Formula  Symmetry  Theory  Elastic constant C44 [GPa]  Largest spin moment on one atom [μB]  Magnetocrystalline anisotropy (positive for an easy axis) [meV/atom]  Magnetocrystalline anisotropy per volume (positive for an easy axis) [MJ/m³]  Orbital moment of the most magnetic element [μB]  Poisson's ratio (Hill average)
BaMn2F6  P-31m  GGA-PBEsol  28.23  4.549  0.003  0.025  0.000  0.362